First-principles data

compound; system; theory; remark; result
Zn_Zr substitutional defect in amorphous ZrB2; unweighted average over sites; PBEsol on r2SCAN geometries; "not checked against measurements; a learned potential made the glass"; substitution energy (against bulk Zn and bulk Zr) 2.70 eV
amorphous InGaZnO4 with a surface OH density of 6.9 nm⁻²; "F atom (bonded to In of the surface; F-surface In 2.09 Å) of reacted ClF3 (split into ClF2O (with O from the slab, on In) and F (on In)), at a coverage of 0.86/nm²"; PBEsol ΔSCF on r2SCAN+rVV10 geometries; "not checked against measurements; one small patch, and a learned potential made the glass; the surface is metastable, as it has a lower form; other products may be lower"; core-level F 1s binding-energy shift (relative to F bonded to Cl in gaseous ClF3, a mean over 3 such atoms) -5.41 eV
homogeneous gas reaction Hf(CH3O)4 + NH2 → Hf(CH3O)3(HCHO) + NH3 (abstraction route); -; ωB97X-D3(BJ); -; "activation entropy at 298 K and 1 bar (from separated reactants, doublet path) -162.3 J/(mol K); zero-point contribution to the activation enthalpy (from separated reactants, doublet path) 4.8 kJ/mol"
cubic Y2O3; complex of a zirconium dopant on an yttrium site and a calcium dopant on an yttrium site, charge -1, spin 1/2, on the Y site with 6 O at a mean 2.28 Å and the Y site with 6 O at a mean 2.28 Å, about C1 symmetry, nucleus: Zr with 6 O at 2.14 to 2.29 Å, part of the defect and with the most spin; HSE06; not checked against measurements; "quadrupole coupling eQVzz/h of ⁹¹Zr -24.7 MHz; field-gradient asymmetry η 0.70"